PBE0-D3(BJ)//ωB97X-D3(BJ) run on gaseous Cu(nacnac)(NCMe), name: (acetonitrile)(N,N'-dimethyl-2,4-pentanediiminato)copper (remark: not checked against measurements; the ion is at best metastable) finished: anion vertical detachment energy = 1.57 eV